Calculated properties

compound; symmetry; method; formation energy [eV per atom]; expt.
Ba3Ru2O10; P-1; DFT-r2SCAN; -1.83; -
AlTiZr4Si2N; C2/m, no. 12; DFT-r2SCAN; -1.06; -
In4K4Ge19; P-43n, no. 218; DFT-r2SCAN; -0.11; -
ordered Na2Sn0.5Ge0.5BrCl3; Pm, no. 6; r2SCAN+rVV10; -1.57; -
TaAu2CuSe4; P-42m, no. 111; DFT-r2SCAN; -0.45; -
Y3CS; C2; DFT-PBEsol; -1.07; -
TiBe3O5; P2_1, no. 4; DFT-r2SCAN; -2.92; -
Li2O2; R3m, no. 160; DFT-r2SCAN; -1.46; Li2O2 (P63/mmc): formation enthalpy -634.3 kJ/mol (298.15 K)
Pt3Zr3Sc2; P6_3/mcm, no. 193; DFT-PBEsol; -0.89; -
SnAgCsTe3; C2/c, no. 15; r2SCAN+rVV10; -0.51; -
Ti2SiC; P6_3/mmc, no. 194; DFT-r2SCAN; -0.86; -
LaCuO3; Ibca; r2SCAN+U; -2.24; -